We ran r2SCAN on Re7Os2B3 (space group P-6m2) and found that its magnetic moment per atom is 0.00 μB/atom.